First-principles data

Within SevenNet-0+D3(BJ) (machine-learned potential), ZrTiN2Cl2 (space group Pmm2) is found to have a min. optical phonon freq. at Γ (imag. as negative) of -100.8 cm-1.
Ga₃In₂As₅ (space group I4̄m2) (+2.25% uniaxial strain along [110], other dimensions held) was studied in DFT (PBEsol), where its min. optical phonon freq. at Γ (imag. as negative) equals 45.62 cm-1.
wurtzite boron nitride (+3.38% shear strain between [1-100] and [11-20]) was studied in DFT (PBEsol), where its min. optical phonon freq. at Γ (imag. as negative) equals 465.9 cm-1.
Within DFT (PBEsol), PtMo (space group P4/mmm) is found to have a min. optical phonon freq. at Γ (imag. as negative) of 136.7 cm-1.